Calculated properties

At the PET-OMat-S (machine-learned potential) level, Cs2P2SO5 [Imm2] (-2% biaxial strain in the (001) plane) shows a volume of 24.8 Å³ per atom.

According to GGA-PBEsol, HfMoN2 [Pmma] has a density of states within about 0.2 eV of the Fermi level of 0.307 states/eV per atom, a shear modulus (Hill average) of 182.7 GPa, a Young's modulus (Hill average) of 460.0 GPa, a Poisson's ratio (Hill average) of 0.259, a longitudinal speed of sound in a polycrystal of 6.871 km/s and a transverse speed of sound in a polycrystal of 3.919 km/s.

According to GGA-PBEsol, stannite Cu2CdGeSe4 [#121] has an energy of formation of -0.31 eV per atom.

At the HISS level, Ga5P3Sb2 [R3m] shows a volume of 23.1 Å³ per atom.

According to PET-OMAD-S (machine-learned potential), TaMoIr2 [#65] has a shear modulus (Hill average) of 145.9 GPa, a Young's modulus (Hill average) of 377.4 GPa, a Poisson's ratio (Hill average) of 0.293, a longitudinal speed of sound in a polycrystal of 5.226 km/s, a transverse speed of sound in a polycrystal of 2.828 km/s and an elastic Debye temperature of 380.6 K.

At the rMS-RPBEl level, Ba2AlNbO6 [Fm-3m] (-1.2% uniaxial strain along [111]) shows a volume of 12.8 Å³ per atom.

According to r²SCAN, HgSO4 [#31] has a lowest optical phonon at the zone centre (negative if imaginary) of 41.35 cm⁻¹.

According to vdW-DF2, Hg3Cd3SeTe5 [#156] has an energy of formation of -0.21 eV per atom.